Calculated properties

We ran PET-MAD-S 1.6 (machine-learned potential) on PbTaSi2C2Ge2 (space group P2) and found that its bulk modulus K is 98 GPa.
We ran PET-OMat-S (machine-learned potential) on WMoN2 (tungsten molybdenum nitride) (space group P3m1) and found that its bulk modulus K is 368 GPa.